Computed values

* UCuBi2 (space group P4/nmm): r²SCAN+SOC (remark: not the ground state) net magnetic moment μ 0.63 μ_B/atom
* Co2Pt2NiAl (space group C2/m): r²SCAN net magnetic moment μ 0.78 μ_B/atom
* MnGaSn (space group I4/mmm), (001) surface, 12.2 Å film: GGA-PBEsol net magnetic moment μ 0.75 μ_B/atom
* Na2CrF4 (space group P2_1/c), (0 1 0) face, 9.4 Å film: SCAN+rVV10 net magnetic moment μ 0.57 μ_B/atom
* NpN (space group Fm-3m), (0 0 1) face, 14.4 Å film: r²SCAN net magnetic moment μ 1.65 μ_B/atom
* Pu2AsP (space group P4/mmm): HSE12s net magnetic moment μ 2.49 μ_B/atom
* Mn4GaAl5 (space group C2/m): BLYP net magnetic moment μ 0.87 μ_B/atom
* Co8Au (space group I4/mmm): HSE net magnetic moment μ 1.69 μ_B/atom